In6Ti5Hf(001) surface (Immm, No. 71), 12.6 Å thick / HSE12 (remark: doubtful: it includes the strain energy of another functional's geometry) / surface energy: 1.55 J/m²
RuLaMg(10-10) surface (P-62m, No. 189), 12.5 Å thick / MACE-MPA-0 (machine-learned potential) / surface energy: 0.90 J/m²
InTa4Se4S4(001) surface (F-43m, No. 216), 5.2 Å thick / DFT-PBEsol / surface energy: 0.47 J/m²
Zn4MgSe4Te(010) surface (Cm, No. 8), 4.1 Å thick / DFT (r2SCAN) / surface energy: 0.33 J/m²